DFT results

## Y2TeS in P63/mmc
DFT-LDA results
remark: without LO-TO splitting
top zone-centre optical mode: 334 cm⁻¹

## Cd4HgTe2Se3 in Cm
DFT (PBEsol) results
remark: doubtful: it relaxed to a cell whose proportions differ from the given one's by over 8%; without LO-TO splitting
top zone-centre optical mode: 189 cm⁻¹

## C6H14O5 in C2
rVV10 results
remark: without LO-TO splitting
top zone-centre optical mode: 3256 cm⁻¹

## Ba2Pt6Si in C2/m
PET-OMat-S (machine-learned potential) results
remark: without LO-TO splitting
top zone-centre optical mode: 313 cm⁻¹

## La2Pt3Pd4 in Fmmm
DFT (PBEsol) results
remark: without LO-TO splitting
top zone-centre optical mode: 233 cm⁻¹

## TiAu8 in I4/mmm
EAM (force field) results
remark: without LO-TO splitting
top zone-centre optical mode: 190 cm⁻¹

## Sr2RhCoSi2 in P-4m2
PET-OMat-S (machine-learned potential) results
remark: without LO-TO splitting
top zone-centre optical mode: 386 cm⁻¹

## Sn2Si2CGe3 in Cmm2
PET-OMAD-S (machine-learned potential) results
remark: without LO-TO splitting
top zone-centre optical mode: 589 cm⁻¹

## Pt3CuAl2 in P3m1
DFT (PBEsol) results
remark: without LO-TO splitting
top zone-centre optical mode: 400 cm⁻¹

## NaBa3Ta2O9 in P-3m1
DFT (PBEsol) results
remark: without LO-TO splitting
top zone-centre optical mode: 807 cm⁻¹

## ZrAgZn in P-62m
PET-MAD-S 1.6 (machine-learned potential) results
remark: without LO-TO splitting
top zone-centre optical mode: 201 cm⁻¹

## BaSrCa2S8 in P422
DFT (PBEsol) results
remark: without LO-TO splitting
top zone-centre optical mode: 470 cm⁻¹

## Ti7As in I4/mmm
PET-MAD-S 1.6 (machine-learned potential) results
remark: without LO-TO splitting
top zone-centre optical mode: 264 cm⁻¹

## Ru5Au in P4/mmm
PET-OMat-S (machine-learned potential) results
remark: without LO-TO splitting
top zone-centre optical mode: 228 cm⁻¹

## C10H2I2O2S2 in P2_1/c, at 3 gigapascals
rVV10 results
remark: without LO-TO splitting
top zone-centre optical mode: 3137 cm⁻¹

## FeCo4Pt in F-43m
DFT (PBEsol) results
remark: without LO-TO splitting
top zone-centre optical mode: 401 cm⁻¹